First-principles data

At the r2SCAN+rVV10 level, Br₂ adsorbed on the hydroxylated monoclinic HfO₂ (1̄11) surface (2.3 terminal OH/nm² and 2.3 bridging OH/nm²) (coverage 0.76 per nm², intact) shows a shortest bond from adsorbate Br to surface Hf of 3.20 Å, a shortest hydrogen bond (O-H···Br, from the surface's H to the acceptor) of 2.48 Å and a largest change in Br-Br bond length on adsorption of 0.099 Å.